{"compound": "amorphous multicomponent oxide with In, Ga and Zn cations in a mole ratio of 3:2:1", "system": "O atom (neighbours Ga at 1.88 Å (which has 4 O), Ga at 1.95 Å (3 O), Zn at 2.01 Å (5 O), In at 2.32 Å (5 O); 2.52 Å from the defect) at an O vacancy (charge 0; the missing O was bonded to 2 In, 1 Ga and 1 Zn; nearest metals Zn at 1.5 Å, Ga at 1.7 Å, In at 2.2 Å, In at 2.7 Å and In at 3.2 Å)", "method": "LAK on r2SCAN geometries", "remark": "such values missed their lab check; a learned potential made the glass", "¹⁷O quadrupole coupling constant (C_Q) [MHz]": -3.49, "quadrupolar asymmetry parameter ηQ": 0.77}
{"compound": "aqueous conversion of [Sr(C3H3O4)(H2O)6]⁺ (dodecahedral, singlet, ligand bound by 2 carboxyl O, protonated at carboxyl O) to [Sr(C3H3O4)(H2O)5]⁺ (pentagonal bipyramidal, singlet, ligand bound by 2 carboxyl O, protonated at carboxyl O)", "system": "balanced by liquid water; ligand, in any protonation state: malonate", "method": "PBE0-D3(BJ)/SMD//B3LYP-D4 with no outer waters", "remark": "not checked against measurements", "standard Gibbs energy difference (products − reactants) at 25 °C [kJ mol⁻¹]": 3.2}